Simulation summary

1. Pb2ZrTiO6 [Amm2]: PBEsol (remark: doubtful) electron band mass 0.31 m₀
2. Co2Fe3 [No. 139], +1.5% biaxial strain in the (001) plane: PET-OMat-S (machine-learned potential) volume 11.7 Å³/atom
3. BrPSr [No. 107]: PBEsol E_f -0.84 eV atom⁻¹
4. BiO3Sc [No. 9]: PBEsol (remark: doubtful) reciprocal of the direction-averaged inverse hole effective mass 1.707 m₀
5. Se2TeY2, two-dimensional (2D) nanosheet: r²SCAN (remark: doubtful) conduction band minimum below the vacuum level 4.70 eV
6. Ba3CaMn4F16 [Cm]: PBE+U maximum site-projected spin moment 4.670 Bohr magnetons
7. CdMg3O4 [No. 10]: PBE avg. NN distance at the Cd site (6 neighbors) 2.282 angstrom
8. Ti2NbMoS8 [C2/m], +0.5% biaxial strain in the (100) plane: CHGNet 0.3.0 (machine-learned potential) strain energy 0.211 meV atom⁻¹, average in-plane normal stress (+ tensile, − compressive) 0.346 GPa
9. CdGa4O8Zn [No. 216], -4.5% biaxial strain in the (001) plane, other dimensions held: PBEsol strain energy 60.29 meV atom⁻¹, average in-plane normal stress (+ tensile, − compressive) -21.02 GPa
10. LaLu2O6Y [No. 155]: MACE-MPA-0 (machine-learned potential) lowest ω_opt(Γ) (< 0 if imaginary) -171.4 cm-1
11. GeO8Zr3 [No. 123]: LDA (remark: without LO-TO splitting) highest Γ-point phonon frequency 693 cm-1
12. Al2As2Ga2PSb [No. 40]: TPSS electron band mass 0.15 m₀
13. Heusler Co2FeSn [No. 225]: PBEsol maximum site-projected spin moment 2.920 Bohr magnetons
14. Ba3O9Ti2Zr [No. 123], -3% biaxial strain in the (100) plane: HSE03 calculated direct gap Eg,dir 3.202 eV
15. HgMgTe3Zn [No. 20]: SevenNet-l3i5+D3(BJ) (machine-learned potential) E_f -0.43 eV atom⁻¹
16. Be4HgTe5 [No. 119]: SevenNet-l3i5 (machine-learned potential) elastic stiffness constant C44 24.74 GPa